First-principles data

Ca2N (11-20) (#166) (5.3 Å thin film) was studied in DFT (PBE), where its calculated band gap equals 0.0 eV.